DFT results

We ran DFT-PBEsol on trigonal Mg₂Y₃Al (P3̄m1) and found that its elastic constant C33 is 120.9 GPa, its elastic constant C44 is 27.07 GPa, its Voigt-Reuss-Hill Poisson ratio ν_VRH is 0.253, its isotropic aggregate VP is 4.951 km/s, its S-wave velocity of the polycrystalline material is 2.849 km/s and its ΘD (elastic) is 322.1 K. We ran DFT-PBEsol on tetragonal BaLaTi₂O₅ (P4/mmm) and found that its elastic constant C33 is 213.4 GPa, its elastic constant C44 is 78.60 GPa, its Voigt-Reuss-Hill Poisson ratio ν_VRH is 0.268, its isotropic aggregate VP is 6.672 km/s, its S-wave velocity of the polycrystalline material is 3.756 km/s and its ΘD (elastic) is 526.7 K. We ran DFT-r2SCAN on trigonal ZrNbC₂ (P3̄m1) and found that its elastic constant C33 is 512.4 GPa, its elastic constant C44 is 213.4 GPa, its Voigt-Reuss-Hill Poisson ratio ν_VRH is 0.203, its isotropic aggregate VP is 8.654 km/s, its S-wave velocity of the polycrystalline material is 5.283 km/s and its ΘD (elastic) is 756.3 K. We ran DFT-PBEsol on tetragonal PaAsSe (P4/nmm) and found that its elastic constant C33 is 161.2 GPa, its elastic constant C44 is 47.45 GPa, its largest on-site spin moment is 0.402 μB, its Voigt-Reuss-Hill Poisson ratio ν_VRH is 0.287, its isotropic aggregate VP is 4.230 km/s and its S-wave velocity of the polycrystalline material is 2.312 km/s. When Ba2PtCuSb2 (P-6m2) is calculated with DFT-r2SCAN, the elastic constant C33 is 77.71 GPa, the elastic constant C44 is 26.82 GPa, the Voigt-Reuss-Hill Poisson ratio ν_VRH is 0.283, the isotropic aggregate VP is 3.605 km/s, the S-wave velocity of the polycrystalline material is 1.982 km/s and the ΘD (elastic) is 212.5 K. We ran DFT-PBEsol on tetragonal Ag₄Pt₄Bi (I4/mmm) and found that its elastic constant C33 is 193.0 GPa, its elastic constant C44 is 47.16 GPa, its Voigt-Reuss-Hill Poisson ratio ν_VRH is 0.394, its isotropic aggregate VP is 3.648 km/s, its S-wave velocity of the polycrystalline material is 1.527 km/s and its ΘD (elastic) is 200.9 K. We ran DFT-PBEsol on rhombohedral RbBrF₂ (R3̄m) (at the lattice parameters of CsBrF₂) and found that its elastic constant C33 is 12.59 GPa, its elastic constant C44 is 0.92 GPa and its Voigt-Reuss-Hill Poisson ratio ν_VRH is 0.332. When AgSc2AsSe2 (I-4m2) (on the lattice of AgIn2AsSe2) is calculated with DFT-PBEsol, the elastic constant C33 is 57.44 GPa, the elastic constant C44 is 9.07 GPa, the Voigt-Reuss-Hill Poisson ratio ν_VRH is 0.426, the isotropic aggregate VP is 3.756 km/s, the S-wave velocity of the polycrystalline material is 1.350 km/s and the ΘD (elastic) is 151.0 K. We ran DFT-PBEsol on tetragonal ordered CaS₀.₅Se₀.₅ (I4̄2d) and found that its elastic constant C33 is 39.20 GPa, its elastic constant C44 is 10.47 GPa, its Voigt-Reuss-Hill Poisson ratio ν_VRH is 0.432, its isotropic aggregate VP is 4.287 km/s, its S-wave velocity of the polycrystalline material is 1.479 km/s and its ΘD (elastic) is 157.3 K. We ran DFT-PBEsol on AgCu2AsSe4 (I-42m) (on the lattice of AgCu2SbSe4) and found that its elastic constant C33 is 65.88 GPa, its elastic constant C44 is 27.12 GPa, its Voigt-Reuss-Hill Poisson ratio ν_VRH is 0.322, its isotropic aggregate VP is 3.772 km/s, its S-wave velocity of the polycrystalline material is 1.933 km/s and its ΘD (elastic) is 225.0 K. When Y6Al3O2 (I4/mmm) (on the lattice of Y6In3O2) is calculated with DFT-PBEsol, the elastic constant C33 is 81.40 GPa, the elastic constant C44 is 21.96 GPa, the Voigt-Reuss-Hill Poisson ratio ν_VRH is 0.281, the isotropic aggregate VP is 4.864 km/s, the S-wave velocity of the polycrystalline material is 2.685 km/s and the ΘD (elastic) is 309.7 K. When tetragonal BaLiSeF (P4/nmm) is calculated with WC, the elastic constant C33 is 53.91 GPa, the elastic constant C44 is 32.84 GPa, the Voigt-Reuss-Hill Poisson ratio ν_VRH is 0.253, the isotropic aggregate VP is 4.080 km/s, the S-wave velocity of the polycrystalline material is 2.346 km/s and the ΘD (elastic) is 280.6 K. We ran DFT-PBEsol on tetragonal CsMg₄SbP₂ (P4/mmm) and found that its elastic constant C33 is 39.35 GPa, its elastic constant C44 is 7.51 GPa, its Voigt-Reuss-Hill Poisson ratio ν_VRH is 0.258, its isotropic aggregate VP is 3.906 km/s, its S-wave velocity of the polycrystalline material is 2.232 km/s and its ΘD (elastic) is 245.9 K. When TaPt2SSe5 (P3m1) is calculated with r2SCAN+rVV10, the elastic constant C33 is 29.30 GPa, the elastic constant C44 is 15.40 GPa and the Voigt-Reuss-Hill Poisson ratio ν_VRH is 0.245. When NaAg2GaCl6 (R3) is calculated with DFT-PBEsol, the elastic constant C33 is 40.21 GPa, the elastic constant C44 is 9.13 GPa, the Voigt-Reuss-Hill Poisson ratio ν_VRH is 0.383, the isotropic aggregate VP is 3.487 km/s, the S-wave velocity of the polycrystalline material is 1.519 km/s and the ΘD (elastic) is 181.6 K. When V2GaB (P63/mmc) is calculated with DFT-r2SCAN, the elastic constant C33 is 295.0 GPa, the elastic constant C44 is 144.9 GPa, the Voigt-Reuss-Hill Poisson ratio ν_VRH is 0.230, the isotropic aggregate VP is 7.200 km/s, the S-wave velocity of the polycrystalline material is 4.264 km/s and the ΘD (elastic) is 608.5 K.